Computed values

## Cs2K2Na4Se3Te in Pm, No. 6
r²SCAN results
V/N: 33.2 Å3/atom

## Pb2Bi2Se5 (lead bismuth selenide) in P-3m1, No. 164, Cu substituting for Pb, 1 in 8
HSE results
theoretical HOMO-LUMO energy gap ΔEHL: 0.000 eV

## Au2GaSn2 in Cmc21, (010) surface, 13.0 Å film
r²SCAN results
work function Φ: 4.24 eV

## PbO in P63mc, sheet, 1 layer
TASK results
electron affinity: 0.76 eV

## intermetallic BaMg6Ag4 in P-6m2, No. 187, neutral Mg vacancy (11-fold site), 33-atom cell
N12 results
electronic density of states near the Fermi level (within about 0.4 eV): 0.530 states/eV per atom

## Pb2HfTiO6 (lead hafnium titanium oxide) in P-1, No. 2, S substituting for O (site 6 of 6), 1 in 24
HSE results
theoretical largest energy gap near the Fermi level: 3.590 eV
theoretical HOMO-LUMO energy gap ΔEHL: 3.590 eV

## AlB3N3As in Pm, S substituting for N (site 3 of 3), 1 in 12
HSE12 results
electronic density of states near the Fermi level (within about 0.4 eV): 0.137 states/eV per atom

## SrCaSb (strontium calcium antimonide) in I4/mmm, No. 139, Si substituting for Sb, 1 in 10
B1WC results
total spin moment per cell: 1 Bohr magnetons
maximum spin magnetic moment on a single atom: 0.018 Bohr magnetons

## CdSSe5Zn5 in Cm, No. 8, neutral Se vacancy (site 2 of 5), 36-atom cell, from the pure elements
optB86b-vdW results
remark: doubtful: it includes the strain energy of another functional's geometry
formation energy: 2.72 eV

## (0001)-oriented intermetallic WNi3 surface in P63/mmc, No. 194, 4.2 Å film
LDA results
work function Φ: 5.22 eV

## MoSi2-type AlAu2
HSEsol results
electronic density of states near the Fermi level (within about 0.4 eV): 0.201 states/eV per atom

## (11-20)-oriented BrCa4IN2 surface in R-3m, No. 166, 5.6 Å film
HSE results
valence band maximum below the vacuum level: 3.50 eV

## CdMg4ZnTe6 (cadmium magnesium zinc telluride) in Cm, No. 8
r²SCAN results
CBM effective mass: 0.20 m0

## intermetallic Sc2Pd in Fd-3m, No. 227, Lu substituting for Sc (14-fold site), 1 in 16
HSE results
remark: doubtful: it includes the strain energy of another functional's geometry
substitution energy E_sub: 0.08 eV

## HfZrC in P3m1
HSE results
theoretical electronic band gap: 0.00 eV

## RuIr3 in P63/mmc
HSE12s results
electronic density of states near the Fermi level (within about 0.4 eV): 0.923 states/eV per atom

## BaSr5Pd4Cd4 in C2
r²SCAN results
E_form: -0.47 eV atom⁻¹

## Fe5Co3B8 (iron cobalt boride) in Pm, No. 6
r²SCAN results
unit cell dimension a: 6.652 Å
length of lattice vector b: 2.949 Å
cell length c: 6.723 Å

## MgCd2Hg2O5 in C2/m
GGA-PBEsol results
electronic density of states near the Fermi level (within about 0.4 eV): 0.118 states/eV per atom

## LiAg3ZrSe4 in P-43m
HSE results
unit cell dimension a: 6.227 Å
mass density: 5.072 g/cm³
nearest-neighbor distance averaged over all atoms: 2.628 Å
average distance d_avg from Ag to the 4 nearest atoms: 2.657 Å

## (010)-oriented intermetallic AgCuAl surface in P21/m, No. 11, 11.0 Å film
r²SCAN results
nearest-neighbor distance averaged over all atoms: 2.633 Å
separation of the film's two opposite outermost atomic planes: 9.137 Å
shortest nearest-neighbor distance: 2.557 Å

## intermetallic NiAuZn6 in P4/mmm, No. 123
SOGGA results
electronic density of states near the Fermi level (within about 0.4 eV): 0.288 states/eV per atom

## intermetallic CaPd2Zn2 in I4/mmm, No. 139, neutral B interstitial, 30-atom cell
r²SCAN+SOC results
electronic density of states near the Fermi level (within about 0.4 eV): 0.348 states/eV per atom

## Rb4CdP2 (rubidium cadmium phosphide) in R-3m, No. 166, K substituting for Rb (9-fold site), 1 in 16
r²SCAN results
unit cell dimension a: 5.937 Å
cell length c: 27.80 Å
doped-site bond distance d_avg, averaged over the 9 nearest neighbours: 3.701 Å
ΔV/V (per-atom volumes): -0.641 %